{"formula": "AlAs (aluminum arsenide)", "sg": "F-43m", "case": "(111) coherent twin boundary, rotation twin, 3% tensile strain normal to the plane, including the work done against that constant stress", "xc": "HSE06 on r²SCAN geometries", "remark": "not checked against measurements", "fault energy per unit area [mJ/m²]": 6.8}
{"formula": "clean Ru(0001) surface", "case": "surface Ru atom (bonded to H and 9 Ru, and to C of the adsorbate; level with the adsorbate-free surface's top heavy atom) beside intact adsorbed CH2, coverage 0.99 × 10¹⁴ cm⁻²", "xc": "r²SCAN on r²SCAN+rVV10 geometries", "initial-state Bader charge of Ru (no core hole) [e]": 0.09, "net Bader charge of the core-ionized ruthenium atom, core-hole charge included [e]": -0.20}
{"formula": "diamond cubic silicon", "sg": "Fd-3m", "case": "defect pair of a substitutional B atom and a substitutional Pt atom, charge 0, spin 1/2, about C3v symmetry, nucleus: Si with 4 Si at 2.35 to 2.37 Å, 6.14 Å from the atom with the most spin, mean of 3 alike", "xc": "DD-PBE0 on HSE06 geometries", "remark": "the isotropic part lacks core polarization", "²⁹Si isotropic hf coupling (Axx + Ayy + Azz)/3 [MHz]": -20.7, "b(²⁹Si) (A∥ = a + 2b) [MHz]": -4.60}
{"formula": "reaction HCl* → Cl* + H* on Si-terminated C54-TiSi2(111) precovered with 7.3 Cl per nm²", "case": "A = 1.36 nm²", "xc": "harmonic transition-state theory on RPBE//rev-vdW-DF2", "remark": "the surface itself rearranges; an adsorbed state may be short-lived; the layer has a lower arrangement that the search missed; counts from the reactant's rearranged layer; the top may be too high, as its layer is in a higher form than the reactant's; may include a further rebuilding of the surface", "log₁₀(k_−1/s⁻¹), reverse step, per site with θ = 1 for each reacting adsorbate, T = 300 °C": 5.9}
{"formula": "gaseous MnBr(CO)5⁺", "case": "doublet, cation of: bromopentacarbonylmanganese", "xc": "r²SCAN-D4//ωB97X-D3(BJ)", "remark": "a ground state's spin is unsure", "electronic energy of the sextet relative to the doublet [eV]": 1.62}
{"formula": "gaseous TeO2(OH)⁻", "case": "singlet, anion of: hydroxodioxotellurium", "xc": "ωB97X-D3(BJ)", "minimum Te–O distance between central atom and ligand [Å]": 1.805, "maximum Te–O distance (central atom to ligand) [Å]": 1.992, "minimum O-Te-O angle [degrees]": 96, "θ_max(O–Te–O) [degrees]": 108}
{"formula": "gaseous Ru(dmae)⁺", "case": "triplet, cation of: (2-dimethylaminoethoxo)ruthenium", "xc": "PBE0-D3(BJ)//ωB97X-D3(BJ)", "remark": "the singlet is spin-contaminated, so the true gap is probably about twice this", "E(singlet) − E(triplet) [eV]": 0.33}
{"formula": "(0001) face of beta-Si3N4 bearing 6.0 fluorine atoms and 6.0 NH groups per square nanometer", "case": "etch step (*N)2(*NH)SiF + HF(g) + NH3(g) → (*N)2SiF2···*NH2 + NH3(g) (HF adding across the Si-N back bond (to *NH), with NH3 as the proton's relay), in-plane cell area of 1.50 nm²", "xc": "r²SCAN+rVV10", "zero-point contribution to the activation barrier measured from the adsorbed reactant [eV]": -0.01, "ZPE correction to the transition-state energy relative to the separated reactants [eV]": 0.15, "ΔZPE for co-adsorption of both molecules prior to reaction [eV]": 0.16, "zero-point vibrational energy (ZPVE) correction to the reaction energy, with reactants and products at infinite separation [eV]": 0.16}
{"formula": "amorphous Ta2O5 with 4.7 OH per 100 Å² of surface", "case": "HfCl4 adsorbed on a full inhibitor layer of acetic acid (bound by AcOH + OH* → C2H3O2* + H2O; 3.9 per nm²), less one molecule per cell,, supercell area of 1.27 nm²", "xc": "rev-vdW-DF2//r²SCAN+rVV10", "remark": "not checked against measurements; one patch of a glass that a learned potential made; the slab has a lower form", "E_ads of the molecule (negative = bound) [eV]": -1.70}
{"formula": "a Si dangling bond (backed by two Si and one O) with added H near the interface of SiO2 on Si(001) (model 3)", "case": "0.8 Å into the Si from interface 2", "xc": "DFT-HSE06", "remark": "one site in one model; a lower structure may be missing; this method missed its lab check", "Eb(H) at constant q = 0 (vs. free H atom, Eb > 0 means bound) [eV]": 3.33, "binding energy relative to an isolated H atom with the Fermi level at the Si valence band maximum (positive = bound) [eV]": 2.78, "dissociation energy to release a free H atom with the Fermi level at midgap of Si (positive if bound) [eV]": 3.33, "Eb vs. free H atom (EF = EC of Si, positive if bound) [eV]": 3.33}
{"formula": "clean Co(0001) surface", "case": "ethanol adsorbed, A = 0.84 nm², P = 10 Pa", "xc": "transition-state theory on rev-vdW-DF2//r²SCAN+rVV10", "remark": "this method missed its lab check on desorption", "lg θeq for molecular adsorption at 250 °C, with no reactions considered": -6.5}
{"formula": "gaseous CrOF2", "case": "name: difluorooxochromium", "xc": "ωB97X-D3(BJ)", "E_ZPE [eV]": 0.199}
{"formula": "dissociative electron attachment to gas-phase MoF5(NH2) forming NH2⁻ and MoF5", "xc": "ωB97M-V//ωB97X-D3(BJ)", "remark": "not checked against measurements", "0 K thermochemical threshold energy [eV]": 1.34}
{"formula": "Ni lattice-matched in-plane to an Rh(110) substrate", "xc": "rev-vdW-DF2", "remark": "the same calculation in r2SCAN+rVV10 missed its lab check on wetting; the program warned about an electronic state", "first-layer binding energy per atom with respect to isolated gas-phase atoms (positive if bound) [eV]": 4.98}
{"formula": "the gas-phase dissociation PdCp(allyl) → Pd(allyl) + Cp", "xc": "B2GP-PLYP-D3(BJ)//ωB97X-D3(BJ)", "remark": "not checked against measurements", "energy required to break the bond at T = 0 K [eV]": 3.47}
{"formula": "gaseous BCl(NMe3)⁺", "case": "doublet, cation of: chloro(trimethylamine)boron", "xc": "ωB97X-D3(BJ)", "B–Cl interatomic distance [Å]": 1.685, "B–N interatomic distance [Å]": 1.533, "θ(Cl–B–N) [degrees]": 124}